| crystal | symmetry | case | theory | remark | shear-induced dilatation at 19.2% shear strain [%] | shear-induced dilatation at 20.2% shear strain [%] | shear-induced dilatation at 21% shear strain [%] | shear-induced dilatation at 21.9% shear strain [%] | shear-induced dilatation at 22.8% shear strain [%] | shear-induced dilatation at 24.5% shear strain [%] |
|---|---|---|---|---|---|---|---|---|---|---|
| NbAl3 | I4/mmm | D022 structure, in shear on (110) along [1-10], other stresses relaxed | r²SCAN | past the first instability in r2SCAN | 1.0 | 1.1 | 1.2 | 1.2 | 1.3 | 1.5 |